{"compound": "a-InGaO (In:Ga = 1:2)", "system": "In atom (bonded to 6 O; 3.53 Å from the defect) at interstitial H (charge -1; as H on metal; nearest metals Ga at 1.7 Å, Ga at 1.9 Å, In at 3.3 Å, Ga at 3.4 Å and Ga at 3.4 Å)", "method": "LAK on r2SCAN geometries", "remark": "such values missed their lab check, which had only other elements; a learned potential made the glass; usually not the lowest form at this charge", "C_Q(¹¹⁵In) [MHz]": 161}
{"compound": "Rh (rhodium)", "space_group": "Fm-3m, #225", "system": "step along [001] on the (110) surface, mean for Rh atoms coordinated by 7 atoms within 3.20 Å, non-reconstructed (430) vicinal with single-height steps separating terraces of width 9.3 Å", "method": "DFT-PBEsol", "outward displacement from the bulk position normal to the vicinal surface [Å]": -0.11, "mean bond strain with respect to the bulk crystal [%]": -2.2, "occupied d-band center relative to the Fermi level [eV]": -2.41}
{"compound": "hafnon (hafnium silicate)", "system": "Al_Si–Si_Hf complex, charge 0, spin 1/2, about C1 symmetry, nucleus: Si with 4 O at 1.57 to 1.64 Å, 2.77 Å from the atom with the most spin", "method": "r2SCAN on HSE06 geometries", "remark": "a lower, rearranged state exists; the isotropic part lacks core polarization", "A_iso(²⁹Si) [MHz]": 17.4, "axial spin-dipolar term b of the ²⁹Si A-tensor (A∥ = a_iso + 2b) [MHz]": 0.57}
{"compound": "solid Y(C9H15O2)3(phen) (C9H15O2 has SMILES CC(C)C(=O)C=C([O-])C(C)C)", "system": "P21/c molecular solid, 4 f.u. in each primitive cell, hypothetical packing borrowed from the analogous dysprosium compound", "method": "rev-vdW-DF2", "remark": "this method missed its lab check on differences between like compounds; this functional's sublimation energies depend on the pseudopotentials", "sublimation energy at 0 K without ZPE [kJ/mol]": 198.4, "sublimation enthalpy at 298 K from the static energy with a −2RT correction [kJ/mol]": 193.5, "negative of the intermolecular contribution to the lattice energy (−U_inter) [kJ/mol]": 222.8, "energy change upon gas-phase geometry optimization of a molecule extracted from the crystal [kJ/mol]": -24.4}
{"compound": "bare Ir(111)", "system": "band of the rock of CH3 bonded to O (2 modes per cell) at the reacting site before the step OMe* + H* → MeOH (earlier: MeOH dissociates at a bond to H), 1.0 nm² cell", "method": "r2SCAN+rVV10", "remark": "such values missed their lab check in r2SCAN+rVV10", "intensity-weighted band center in the harmonic approximation [cm⁻¹]": 1134, "ν̃_harm with H replaced by ²H [cm⁻¹]": 899}
{"compound": "the reaction Ru(PhEt)(chd)* → Ru(cyclo[CH2CHCHCHCHCH])(PhEt)* + H* on Ru(10-15) precovered with 5.9 CO per nm²", "system": "1.69 nm² cell, PhEt: ethylbenzene, chd: 1,3-cyclohexadiene", "method": "r2SCAN+rVV10//rev-vdW-DF2", "remark": "the same calculation in rev-vdW-DF2 missed its lab check on clean surfaces' barriers; a bond is so stretched that an adsorbate may be little more than its pieces; an adsorbate's ring lies on the surface, and has nearly left its metal", "activation barrier relative to the adsorbed reactant [eV]": 0.38}
{"compound": "the reaction AlCl3* → AlCl2* + Cl* on Al/Ni-terminated NiAl(110) precovered with 8.5 CO per nm²", "system": "0.94 nm² cell", "method": "optB88-vdW//rev-vdW-DF2", "remark": "the same calculation in rev-vdW-DF2 missed its lab check on clean surfaces' barriers; the barrier may be too high, as the path starts above the reactants' lowest state; the saddle has no imaginary mode on a rigid slab", "activation barrier relative to the adsorbed reactant [eV]": 0.44}
{"compound": "monoclinic gallium oxide", "system": "point defect Li_Ga, charge -1, spin 1/2, on the Ga site with 4 O at a mean 1.84 Å, about Cs symmetry, nucleus: Ga with 4 O at 1.83 to 1.86 Å, 4.27 Å from the atom with the most spin", "method": "r2SCAN on HSE06 geometries", "remark": "the isotropic part lacks core polarization; in a test radical the isotropic part was over 25% off the all-electron value", "⁶⁹Ga isotropic hyperfine coupling [MHz]": -4.73, "anisotropic part (A∥ − a_iso)/2 of the ⁶⁹Ga hyperfine interaction [MHz]": 0.23}